First-principles data

C8H16FeN4Na2O4S2 (P21/c) | r2SCAN+rVV10 | mean Na Bader volume: 8.9 Å^3 | mean Fe Bader volume: 8.3 Å^3 | mean C Bader volume: 10.0 Å^3 | mean O Bader volume: 19.3 Å^3 | mean N Bader volume: 21.0 Å^3 | mean H Bader volume: 5.0 Å^3
La2Au4ZnSi3 (P-4m2) | r2SCAN | mean La Bader volume: 21.4 Å^3 | mean Au Bader volume: 23.6 Å^3 | mean Zn Bader volume: 13.8 Å^3 | mean Si Bader volume: 15.6 Å^3
AlHSe (Pnnm) | r2SCAN+rVV10 | mean Al Bader volume: 6.3 Å^3 | mean H Bader volume: 13.3 Å^3 | mean Se Bader volume: 36.8 Å^3
MgZr4SnC2 (P-6m2) | r2SCAN | mean Mg Bader volume: 15.3 Å^3 | mean Zr Bader volume: 16.8 Å^3 | mean Sn Bader volume: 28.8 Å^3 | mean C Bader volume: 15.0 Å^3